Within LDA on r2SCAN+rVV10 geometries, a free-standing (100) film of 6 cation layers cut from polar orthorhombic (Pca21) Hf0.5Zr0.5O2 (polar axis c, Hf and Zr in alternate planes, 1×2 cell, bare, doped with 1 Si for Hf per 51 Å² cell, dopants in the middle layers) (remark: not checked against measurements; includes the doped film's leaving its phase) is found to have a Si solution energy E_sol (α-cristobalite as source, monoclinic HfO2 as by-product) of 0.142 eV per Si.